crystal; case; functional; remark; result
Ge(100)-(2×1), with one F on each dimer atom; etch step (*Ge)2(*GeF)GeF + MeOH(g) → (*Ge)2(*GeF)Ge(OCH3) + HF(g) (MeOH replacing F), 1.28 nm² cell; transition-state theory on rev-vdW-DF2//r2SCAN+rVV10; "r2SCAN+rVV10 missed its lab check on barriers; the products lie above the transition state"; "log10 of the rate of crossing the barrier in s⁻¹ (from the gas at 1 Torr, per free site, 250 °C) 4.7; log10 of the rate of crossing the barrier in s⁻¹ (from the gas at 1 Torr, per free site, 600 °C) 3.5; log10 of the rate constant of crossing the barrier in s⁻¹ (from the adsorbed state, 25 °C) 7.7; log10 of the rate constant of crossing the barrier in s⁻¹ (from the adsorbed state, 250 °C) 9.6; log10 of the rate constant of crossing the barrier in s⁻¹ (from the adsorbed state, 600 °C) 10.5"
SiO2(101) surface in the α-cristobalite phase with a silanol number of 4.9 OH/nm² (single silanols); etch step (*O)3Si(CH3) + CF3(g) → (*O)3Si(CH2•) + CHF3(g) (CF3• taking H), 1.63 nm² surface cell; transition-state theory on HSE06-D3(BJ)//r2SCAN+rVV10 with a CCSD(T) cluster correction; "this method missed its lab check on barriers; a barrierless path may exist; semilocal DFT tends to lower or remove radicals' barriers"; "log10 of the rate of crossing the barrier in s⁻¹ (from the gas at 1 Torr, per free site, 25 °C) -5.1; log10 of the rate of crossing the barrier in s⁻¹ (from the gas at 1 Torr, per free site, 250 °C) -2.1; log10 of the rate of crossing the barrier in s⁻¹ (from the gas at 1 Torr, per free site, 600 °C) -0.3; log10 of the rate constant of crossing the barrier in s⁻¹ (from the adsorbed state, 25 °C) 2.4; log10 of the rate constant of crossing the barrier in s⁻¹ (from the adsorbed state, 250 °C) 6.3"